DFT results

[r2SCAN+rVV10] alpha-PbO₂-type polymorph of TiO₂ with 2 scandium and 1 molybdenum co-substituted for titanium in every 16 formula units, lowest arrangement found, stress-free (remark: this method missed its lab check; the rutile cell can't hold a distortion that may lower it; these methods wrongly put other TiO2 phases below rutile; the α-PbO2-type cell's phonons weren't tested): energy difference ΔE relative to the rutile structure = -39.8 meV per formula unit
[LDA] anatase TiO₂ with boron replacing 3 of the titanium atoms and 1 boron interstitial in every 12 formula units, lowest arrangement found, stress-free (remark: the same calculation in r2SCAN+rVV10 missed its lab check; the rutile cell is partly reconstructed; the rutile cell can't hold a distortion that may lower it; these methods wrongly put other TiO2 phases below rutile): energy difference ΔE relative to the rutile structure = 45.3 meV per formula unit